First-principles data

We ran r2SCAN+D3(BJ)-ATM on tetragonal ordered In0.8Ga0.2P (100) [I-4] (9.1 Å thick film) and found that its calculated energy band gap is 1.3 eV. Experimentally, bulk In0.8Ga0.2P (alloy, F-43m) has a band gap of 1.54 eV (single crystal, 300 K, direct, absorption).
We ran PET-MAD-S 1.6 (machine-learned potential) on trigonal Zr7TaC4 [P3m1] and found that its mean atomic volume is 17 Å3/atom.